We ran r2SCAN+rVV10 on the band of the Si-O stretch of OH bonded to Si (3 modes per cell) at the reacting site before the step O-H* + O-Hf(OH)3* → (O)2Hf(OH)2* + H2O (earlier: HfCl4 binds at O-H and loses Cl as HCl, then H2O replaces the grafted group's Cl with OH, releasing HCl (three times)) on SiO2 (amorphous, surface OH: 4.1 nm⁻²) (cell area 1.5 nm²) (remark: not checked against measurements; one small patch, and a learned potential made the glass) and found that its per-cell infrared absorption intensity for light polarized normal to the surface is 78 km/mol.